DFT results

We ran r2SCAN+rVV10 on KBa2CrTe5 (P21/m) and found that its crystallographic density Dx is 5.52 g/cm³, its energy of cohesion is 3.67 eV atom⁻¹ and its electronic DOS g(EF) is 0.192 per eV per atom.
We ran r2SCAN+U on MnRuOCl4 (C2/m) and found that its cell volume per atom is 19.8 Å3/atom.